formula	space group	case	functional	ΔH<sub>f</sub> [eV per atom]	experiment
6H-CaAlSi	P63/mmc	-	r2SCAN	-0.44	-
FeNi<sub>2</sub>LiO<sub>4</sub>	P2/c	-	HSE06	-1.70	-
Ir<sub>3</sub>Ru<sub>3</sub>SrAs<sub>4</sub>	P-6m2	-	PBE	-0.34	-
DySBr	Pmmn	-	r²SCAN+rVV10	-2.31	-
lead hafnium oxide (PbHfO<sub>3</sub>)	R3m	-	r²SCAN+rVV10	-2.81	-
Pt<sub>4</sub>Ti<sub>3</sub>Sb<sub>4</sub>	Amm2	-	r2SCAN	-0.85	-
NiCo<sub>7</sub>	P6<sub>3</sub>/mmc	-	r2SCAN	0.01	-
K<sub>2</sub>BaO<sub>4</sub>	Ibam	-	r2SCAN	-1.53	-
PdNa<sub>2</sub>O<sub>3</sub>	C2/m	-	r2SCAN	-1.25	-
Na<sub>2</sub>CsH<sub>2</sub>F	Immm	-	HSE06	-1.05	-
BeLiBN<sub>2</sub>	I-4m2	-	r2SCAN	-0.71	-
lutetium sesquiselenide (Lu<sub>2</sub>Se<sub>3</sub>)	R-3c	-	optB86b-vdW	-1.79	-
Au<sub>4</sub>K<sub>3</sub>Te<sub>4</sub>	P-6m2	-	r2SCAN	-0.61	-
Cu<sub>3</sub>KS<sub>2</sub>	P-3m1	-	r²SCAN+rVV10	-0.56	-
Ga<sub>5</sub>O<sub>6</sub>	C2/m	-	r2SCAN	-1.80	-
Cd<sub>3</sub>LiKS<sub>4</sub>	P3m1	-	HSEsol	-0.98	-
Y<sub>2</sub>NCl<sub>3</sub>	C2/m	-	PBE	-2.17	-
BaVS3	F222	-	r2SCAN	-1.52	-
BiAcPo	I4/mmm	-	r²SCAN+rVV10	-1.26	-
Cu<sub>5</sub>SrGe<sub>3</sub>	Cmcm	-	r2SCAN	-0.20	-
NaMgP	P-43m	-	HSEsol	-0.67	-
rock-salt caesium iodide	-	-	HSE06	-1.70	CsI (B2, Pm-3m): formation enthalpy -346.6 kJ/mol (298.15 K)
TaBS<sub>4</sub>	I222	-	r²SCAN+rVV10	-0.64	-
fluorite hafnium(IV) oxide	-	-	r2SCAN	-3.72	HfO2 (phase not stated): formation enthalpy -1114 kJ/mol (298 K)
Co<sub>4</sub>CaKAs<sub>4</sub>	P4/mmm	-	r2SCAN	-0.46	-
Pd<sub>2</sub>RbCsCl<sub>6</sub>	Fm-3m	-	r2SCAN	-1.34	-
LiHB2O4	P21	-	r2SCAN	-2.25	-
SnSrRb<sub>2</sub>Te<sub>4</sub>	I-42m	-	r²SCAN+rVV10	-1.12	-
ruthenium triiodide (RuI<sub>3</sub>)	Pmmn	no spin	r²SCAN+rVV10	-0.14	RuI3 (phase not stated): formation enthalpy -65.7 kJ/mol, or -0.17 eV/atom (298 K)
CuAgCl<sub>2</sub>	I-42d	-	PBE	-0.44	-
Mg<sub>8</sub>Tb	P-3m1	no spin	PBE	-0.01	-
KAgF4	I4/mcm	-	r2SCAN	-1.93	-